Computed values

When the Sc-C pair (Sc_Si–C_i) in 4H-silicon carbide (4H polytype, charge 0, spin 1/2, on the quasi-cubic site of Si, about Cs symmetry, nucleus: C with 4 Si at 1.86 to 1.91 Å, 3.49 Å from the atom with the most spin) is calculated with HSE06, the ¹³C isotropic hyperfine parameter a_iso is 7.32 MHz, the dipolar part of the ¹³C hyperfine interaction, (A∥ − A_iso)/2 is 1.80 MHz, the ∫(ρ↑ − ρ↓) dV over the atom's Voronoi cell is 0.015 electrons, the site-projected net spin of s character (PAW sphere) is 0.001 electrons and the site-projected net spin of p character (PAW sphere) is 0.008 electrons.
When the Al-O pair (Al_C–O_C) in carbon (C) [Fd-3m, cubic] (charge 0, spin 1/2, about Cs symmetry, nucleus: C with 3 C at 1.48 to 1.50 Å, with the most spin) is calculated with r²SCAN on HSE06 geometries (remark: in a test radical the isotropic part was over 25% off the all-electron value), the ¹³C isotropic hyperfine parameter a_iso is 194 MHz and the dipolar part of the ¹³C hyperfine interaction, (A∥ − A_iso)/2 is 80.4 MHz.